At the PBEsol+DMFT level, Ti5Co4Ag [P4/mmm] shows a largest local d moment surviving at long times in the paramagnet of 0.417 Bohr magnetons, a highest instantaneous on-site magnetic moment of the d electrons of 1.689 Bohr magnetons and a quasiparticle mass enhancement of 1.520. At the rev-vdW-DF2 level, VZr2SSe5 [#8] shows a Zr-site bond length averaged over the 6 nearest neighbours of 2.657 Å. According to PET-OMAD-S (machine-learned potential), Au5Sn [#155] (+3% shear strain between [0001] and [1-100]) has an energy difference ΔE with respect to the unstrained lattice of 0.687 meV atom⁻¹ and a shear stress τ of 0.553 GPa. According to PBEsol, Ca3CdO4 [R-3m] has a CBM effective mass of 0.52 mₑ. At the HSE06 level, Mn6ZnSn [P-6m2] (remark: not the ground state) shows a calculated band gap of 0.0 eV. According to r²SCAN+rVV10, Ca2CrO3I [#129] has a directionally averaged hole effective mass (harmonic mean) of 3.204 mₑ, a Hill-averaged shear modulus G_H of 36.39 GPa, a Hill Young's modulus E_H of 89.71 GPa, a C11 of 187.9 GPa, a C12 of 51.52 GPa and a C13 of 20.03 GPa. At the r2SCAN level, CdSnAs2 [#8] (on the lattice of HgSnAs2) shows an avg. NN distance r_NN of 2.612 Å and a Cd-site bond length averaged over the 4 nearest neighbours of 2.634 Å. According to v2-sregTM, Ta5Pd [#123] has a density of states within about 0.2 eV of the Fermi energy of 0.979 states/eV per atom.